Calculated properties

Calculations on CoPSe(001) (P213) (5.5 Å thin film) with HSE06 hybrid DFT yield a calculated direct band gap of 0.641 eV.